Calculated properties

- gaseous Zr(vinyl)4, name: tetravinylzirconium: ωB97X-D3(BJ) zero-point vibrational energy 4.463 eV
- amorphous Ga-Zn oxide (Ga:Zn = 2:1), O atom (bonded to 1 Ga and 2 Zn; to 1 Ga and 3 Zn without the defect; 2.98 Å from the defect) at interstitial H (charge -1; as a hydroxyl; nearest metals Zn at 2.4 Å, Zn at 2.5 Å, Zn at 2.6 Å, Zn at 2.8 Å and Ga at 2.8 Å): HSE06 on r2SCAN geometries (remark: such values missed their lab check; a learned potential made the glass; metals trap two of the electrons, and in HSE06 such forms are almost never as stable as charge +1; includes a lasting rearrangement of the glass) ¹⁷O quadrupolar coupling constant C_Q 4.90 MHz
- clean (111) facet of Cu, reaction CHO2* + H2 → HCOOH + H* at a full inhibitor layer of HCOOH (bound by HCOOH → CHO2* + ½ H2; 6.7 per nm²), supercell area 1.48 nm², p<sub>gas</sub> = 10 Pa: transition-state theory on optB88-vdW//r2SCAN+rVV10 (remark: r2SCAN+rVV10 missed its lab check on layers' densities and losses) log10 of the site-normalized net reaction rate in s⁻¹ at 150 °C, with competing channels neglected -3.0, log10 of the site-normalized net reaction rate in s⁻¹ at 250 °C, with competing channels neglected -1.8, log10 of the site-normalized net reaction rate in s⁻¹ at 350 °C, with competing channels neglected -1.0, log10 of the site-normalized net reaction rate in s⁻¹ at 450 °C, with competing channels neglected -0.5
- zirconium carbide (Fm-3m), hydrogen hopping between interstitial positions, highest saddle point along the three-dimensional migration path, H adjacent to 4 C and 4 Zr: r²SCAN (remark: rough, from a coarse k-mesh) Ω<sub>rel</sub> 1.5 Å³
- α-quartz silica (P3<sub>2</sub>21), Pt<sub>i</sub> center, net magnetization 1 μB (q = +1), 0 μB (q = 0): r²SCAN (remark: such values missed their lab check) emission FWHM at 0 K for electron capture in charge state +1 0.53 eV, spectral width of the emission at T = 0 K (h⁺ capture, initial q = 0) 0.53 eV
- 4H-silicon carbide (P6<sub>3</sub>mc), C<sub>Si</sub>-C<sub>i</sub> complex, 4H polytype, charge +1, Cs symmetry, local vibrational mode: the 4th highest of 7: r²SCAN (remark: may lie within the host's longitudinal optical band) Δω<sub>harm</sub> (¹²C→¹³C at both defect C atoms) -10.4 1/cm
- amorphous In-Ga-Zn-O (In:Ga:Zn = 1:3:2), O atom (neighbours Ga at 1.96 Å (which has 5 O), Zn at 1.97 Å (4 O), Zn at 1.98 Å (5 O), Zn at 2.06 Å (4 O); 3.55 Å from the defect) at an O vacancy (charge 0; the missing O was bonded to 1 In, 1 Ga and 2 Zn; nearest metals Ga at 1.4 Å, Zn at 1.4 Å, In at 2.5 Å, Zn at 2.7 Å and Zn at 3.4 Å): r²SCAN (remark: such values missed their lab check; a learned potential made the glass) ¹⁷O quadrupolar coupling constant C_Q 2.91 MHz, quadrupole asymmetry parameter η 0.19
- aqueous conversion of [Co(C2H4NO2)(OH)(H2O)3] (octahedral, quartet, ligand bound by 1 amine N and 1 carboxyl O) to [Co(C2H4NO2)(OH)(H2O)] (tetrahedral, quartet, ligand bound by 1 amine N and 1 carboxyl O), balanced by liquid water; ligand, in any protonation state: glycinate: r2SCAN-D4/SMD//B3LYP-D4 with no outer waters (remark: not checked against measurements) change in standard Gibbs free energy at 25 °C 1.3 kJ/mol
- short-circuited capacitor of tetragonal P4mm BaTiO<sub>3</sub>(001) with Co-terminated CoAl(001) electrodes, 17 cation-containing layers, BaO facing the electrodes, CoAl of CsCl type strained into registry with the film, atomically abrupt, monodomain: PBEsol with a finer k-mesh on r2SCAN+rVV10 geometries (remark: the same calculation in r2SCAN+rVV10 missed its lab check; sensitive to spin; carriers spilled into the film in r2SCAN+rVV10, so barriers and fields reflect a pinned band edge, not the interface; includes any change in the interface's bonding) change in electron Schottky barrier height on polarization reversal (P away from minus toward the electrode) 0.57 eV
- Sc-substituted ZnO (P63mc, Zn-site dopant fraction 2.78%, dopant concentration 1.2×10²¹ cm⁻³), neutral dopants arranged periodically, fixed undoped r2SCAN cell, without spin-orbit interaction: TASK on r2SCAN geometries (remark: the same calculation in HSE06 missed its lab check) shift of the absorption onset to higher energy on filling the rigid bands of the undoped host with as many electrons 1.281 eV, optical mass m<sub>opt</sub> of the unperturbed host bands filled to the same electron concentration 0.460 mₑ, unscreened plasmon energy of the undoped host at matched electron density in the rigid-band approximation (RBA) 1.88 eV
- otherwise H-covered Si(001)-(2×1) with SB steps (nonrebonded), reaction SiH2(g) → SiH2* (addition to dangling bonds; the Si atom bridges the two sites) at two neighbouring atoms of a step's edge (bare Si and bare Si), 4.73 nm² supercell: rev-vdW-DF2//r2SCAN+rVV10 (remark: r2SCAN+rVV10 missed its lab check on barriers; a barrierless path may exist; a spin crossing wasn't calculated; a structure isn't fully relaxed) saddle-point energy relative to the separated reactants -2.50 eV
- monoclinic HfO2 (P21/c), Te on O's site, on the O site with 3 Hf neighbours at a mean 2.08 Å, net spin 0 μB at charge +2 and 1 μB at charge +1: r²SCAN (remark: it has rearranged away from the named sites; one charge is never the lowest (negative U); this method missed its lab check) transition level ε(+2/+1) measured from the VBM 2.27 eV, transition level ε(+2/+1) measured down from the CBM 2.32 eV
- wurtzite gallium nitride (P6<sub>3</sub>mc), Co<sub>i</sub> center: DD-RSH-CAM (remark: a lower state may be missing; this method missed its lab check on levels) zero-phonon line (ZPL) for hole capture at q = +1 2.27 eV, relaxation energy for hole capture in charge state +1 0.66 eV, mean energy of the phonons coupled to hole capture by a centre of charge +1 74 meV, lower bound on the Huang–Rhys factor S for hole capture in charge state +1 8.9, classical barrier ΔE<sub>b</sub> for non-radiative hole capture in the +1 charge state 0.99 eV, vertical emission energy for radiative hole capture by the +1 state 1.61 eV
- gas-phase reaction TeHPh → Te + C6H6: CCSD(T)//PBE0-D3(BJ) (remark: not checked against measurements; spin-orbit coupling is treated only roughly) reaction enthalpy ΔH<sub>r</sub> at T = 298 K 70.0 kJ/mol
- cubic diamond (carbon), Ge<sub>C</sub>-v<sub>C</sub> complex, net magnetization 1 μB (q = +1), 2 μB (q = 0): HISS + one-dimensional multiphonon theory with HSE06 coupling (remark: from an extrapolated curve; other routes probably dominate; such values missed their lab check badly, and real capture can be far faster) direct NMP hole capture cross section, 300 K, charge state 0 3.1e-16 cm²
- InGaZnO4 (R3m) with Nb on 11.1% of the Zn sites (1.4×10²¹ cm⁻³), crystal with Ga and Zn in separate layers, periodic array of neutral dopants, at the undoped r2SCAN lattice, no spin-orbit coupling: LAK on r2SCAN geometries (remark: the same calculation in HSE06 missed its lab check; the Fermi level is uncertain) Fermi level position above the VBM 3.491 eV, blue shift of the absorption edge 1.522 eV